Simulation summary

At the r²SCAN+rVV10 level, CuIn₂PSe₂ in I4̄m2 (remark: without LO-TO splitting) shows a highest phonon wavenumber at q = 0 (without LO–TO splitting) of 319 cm⁻¹.
At the DFT (r2SCAN) level, Fe₅SiB₂ in I4/mcm shows a thermal expansion coefficient along the a axis at 300 K of 8.9 ppm/K, an αb (300 K) of 8.9 ppm/K and a linear thermal expansion coefficient along the c axis at 300 K of 6.1 ppm/K.
According to DFT (r2SCAN), NaNbS₂ in P6₃/mmc (absolute temperature 600 K) has an ω at 50% κph accumulation of 102 cm⁻¹ and an ω at 90% κph accumulation of 169 cm⁻¹.
According to DFT (r2SCAN), Hg₂P₃Cl in C2/c has a high-frequency edge of the phonon DOS of 471 cm⁻¹, a centroid of the phonon DOS of 198 cm⁻¹, a ΘD from the first moment of the phonon DOS of 380 K, a largest gap in the vibrational density of states (VDOS) of 64 cm⁻¹, a vibrational zero-point energy of 36.8 meV/atom and a specific heat capacity at constant volume cV (T = 298 K) of 0.254 J/g·K.